DFT results

compound  symmetry  system  method  result
hexagonal MnIr₃  P-6m2, hexagonal  point defect Mo_Mn, 1/9 substitution  r2SCAN  density of states within about 0.4 eV of the Fermi level 0.900 states/eV per atom
tetragonal Zn₂SSe  I-42d, tetragonal  -  WC  theoretical band gap 1.58 eV
rhombohedral MgTi₂Pd₄Zn  R-3m, rhombohedral  neutral point defect V_Pd (14-fold site), supercell of 32 atoms  SCAN+rVV10  density of states within about 0.4 eV of the Fermi level 0.717 states/eV per atom
PbSnO3  R-3c  (11-20) surface, 11.6 Å film  HSE06  surface energy 1.08 J/m²